At the GGA-PBEsol level, Mg₂Cd₂Hg₂Te₅S (C2, #5) shows an average distance between S and its 4 nearest neighbours of 2.528 angstrom and an average distance between Te and its 4 nearest neighbours of 2.801 angstrom.
According to HSE, MgHg₂ZnTe₃S (Cm, #8) has an average distance between S and its 4 nearest neighbours of 2.522 angstrom and an average distance between Te and its 4 nearest neighbours of 2.778 angstrom.
According to r²SCAN, AgCuCdSnSeS₃ (P1, #1) has an average distance between S and its 4 nearest neighbours of 2.459 angstrom.
According to r2SCAN+D3(BJ), La4SeS3At4 (Cm) has an average distance between S and its 4 nearest neighbours of 2.863 angstrom and an average distance between Se and its 4 nearest neighbours of 2.913 angstrom.
At the HSE level, Cu4Zn2Si2SeS7 (Pm) shows an average distance between S and its 4 nearest neighbours of 2.290 angstrom and an average distance between Se and its 4 nearest neighbours of 2.401 angstrom.
At the HSE level, Cd₂HgZnSe₂S₂ (Pmm2, #25) shows an average distance between S and its 4 nearest neighbours of 2.523 angstrom.
According to r²SCAN, AgAlSeS (I212121) has an average distance between S and its 4 nearest neighbours of 2.415 angstrom.
According to r²SCAN, Ag2HgGeTe3S (Cm) has an average distance between S and its 4 nearest neighbours of 2.598 angstrom and an average distance between Te and its 4 nearest neighbours of 2.764 angstrom.
At the HSE level, Hg₂Zn₂SeS₃ (C2, #5) shows an average distance between S and its 4 nearest neighbours of 2.463 angstrom and an average distance between Se and its 4 nearest neighbours of 2.555 angstrom.
At the r²SCAN level, Cu₂CdSnTe₂S₂ (Fmm2, #42) shows an average distance between S and its 4 nearest neighbours of 2.441 angstrom.
At the r2SCAN+D3(BJ) level, In2Sb2Te3SSe2 (Pm) shows an average distance between S and its 4 nearest neighbours of 2.810 angstrom and an average distance between Te and its 4 nearest neighbours of 3.058 angstrom.
At the r2SCAN+rVV10 level, Zn4SeS2Te (Pmm2) shows an average distance between S and its 4 nearest neighbours of 2.411 angstrom.
According to r²SCAN, Pd₂SO (Fmmm, #69) has an average distance between S and its 4 nearest neighbours of 2.235 angstrom.
At the r²SCAN level, AgInSeS (I212121) shows an average distance between S and its 4 nearest neighbours of 2.520 angstrom.
According to r²SCAN, Hg₃ZnSeSTe₂ (Amm2, #38) has an average distance between S and its 4 nearest neighbours of 2.591 angstrom.
At the r²SCAN level, Zn₂Hf₂SO₅ (P1, #1) shows an average distance between S and its 4 nearest neighbours of 2.488 angstrom.